{"formula": "diffusion of the Ni self-interstitial along the Σ9 (221)[1-10] symmetric tilt grain boundary in CsCl-type NiAl", "xc": "DFT-PBEsol", "remark": "not checked against measurements", "segregation energy of the defect from the NiAl lattice interior (negative = trapped at the boundary) [eV]": -3.89}